DFT results

Bi4Se3S3 (space group P2_1/m), gap: HSE06, wavelength: 589, thickness: 500
functional: r2SCAN+rVV10 with independent particles and HSE06's gap
IPA optical dielectric constant: 13.56

β-V2Mn2O7, gap: HSE06, wavelength: 589, thickness: 500
functional: r2SCAN+U with independent particles and HSE06's gap
IPA optical dielectric constant: 5.44

Lu2SbSe3I3 (space group Cm), gap: HSE06, wavelength: 589, thickness: 500
functional: r2SCAN with independent particles and HSE06's gap
IPA optical dielectric constant: 6.88

β-P4S5, gap: HSE06, wavelength: 589, thickness: 500
functional: r2SCAN+D4 with independent particles and HSE06's gap
IPA optical dielectric constant: 6.03